Computed values

Q: What does HSE06+D3 give for HfS$_2$ in R-3m (under uniaxial strain of -1% in the [0001] direction)?
A: The volume is 23 Å³/atom.

Task: estimate the HISS result for ZrNbAs in I4/mmm (-0.8% isotropic strain within the (001) plane) (remark: without LO-TO splitting).
Answer: top optical phonon 309 cm-1

Task: estimate the PBEsol result for Li$_2$Mg$_2$SbAs in P4mm.
Answer: mean electron mass 0.27 m_e

Task: estimate the r2SCAN result for Fe5Ga in C2/m.
Answer: density of states within about 0.2 eV of the Fermi level 0.483 states/eV per atom, spin polarisation near the Fermi level -22.49 % and largest spin moment on one atom 2.726 μB